Simulation summary

Y7GaCr8Te8O48 [P-1, #2], (001) face by r2SCAN+U => ionization energy 6.17 eV
NiTc3O8 [R-3m, #166] by r2SCAN+U+rVV10 => shear modulus 48 GPa, Young's modulus 121 GPa
Sc10As3Se3 [P-62m, #189] by r²SCAN => elongation of the equilibrium shape 1, flatness of the equilibrium shape 1.01, share of the equilibrium shape on its main form of face 48 %, mean surface energy of the equilibrium shape 0.97 J/m², formation energy of a 5 nm particle -1.072 eV per atom, sphericity of the equilibrium shape 0.94
Ti5CuSn3 [P63/mcm, #193] by GGA-PBEsol => mean surface energy of the equilibrium shape 1.69 J/m², share of the equilibrium shape on its main form of face 48 %, flatness of the equilibrium shape 1, elongation of the equilibrium shape 1.06, sphericity of the equilibrium shape 0.94, formation energy of a 5 nm particle -0.171 eV per atom
VAu4 [I4/m, #87] by r²SCAN => shear modulus 40 GPa, Young's modulus 109 GPa
Sr7Cu8VO16 [Imm2, #44] by r2SCAN+U => volume 12.9 Å³ per atom
tetraarsenic tetraselenide [P21/c, #14] by HSE => theoretical least direct gap 2.15 eV, theoretical band gap with spin-orbit coupling 1.78 eV; vs measured: As4Se4 (amorphous): optical gap = 1.55 eV (298 K, photon energy where absorption coefficient is about 8 cm-1, optical transmission)
Ca26MnO27 [Fm-3m, #225] by r2SCAN0 => formation energy -3.17 eV per atom
In31TaS32 [Cm] by r²SCAN (remark: the magnetic order is undecided) => magnetic moment 0.03 μB per atom
Ca3La3Pt4 [R-3] by r2SCAN+rVV10 => volume 26.2 Å³ per atom
Ni5ZrO4(BO3)2 [Pmc21, #26], neutral point defect V(O), O-rich conditions by r2SCAN+U => formation energy 4.54 eV
SrAcAl [P63/mmc, #194], (10-12) face by r²SCAN => surface energy 0.71 J/m²
Sr2VN3 [C2/c, #15] by r2SCAN+rVV10, without spin-orbit coupling, over all directions => electron effective mass 0.92 electron masses
SrPtZn [Cmcm, #63], (130) face by r²SCAN => surface energy 0.70 J/m²
Mg2ZnP2 [P3m1, #156] by HSE => formation energy -0.61 eV per atom
Cd11Zn4PtTe16 [I-42m, #121] by HSEsol => density 6.12 g/cm³, energy above competing phases 62 meV/atom
InSbTe3 [R3m, #160] by QSGW with the vertex => band gap by QSGW with the vertex 0.30 eV, least direct gap by QSGW with the vertex 0.86 eV
SrAu2O4 [I41/a, #88] by r2SCAN+U => formation energy -1.33 eV per atom
SrInAs [Pnma, #62] by r²SCAN => magnetic moment 0.00 μB per atom
Hf6ON2 [P-31m, #162], (10-10) face by r2SCAN+rVV10 => surface energy 2.32 J/m²
SrLa3Te4 [Cmmm, #65] by r2SCAN+rVV10 => theoretical band gap 0.00 eV
SrPt2In5 [Immm, #71] by r²SCAN => formation energy -0.64 eV per atom
Nb2H [C222, #21] by r2SCAN+rVV10 => volume 13.0 Å³ per atom
Gd2ZrN3 [P-3m1, #164] by r²SCAN (remark: the magnetic order is undecided) => magnetic moment 0.00 μB per atom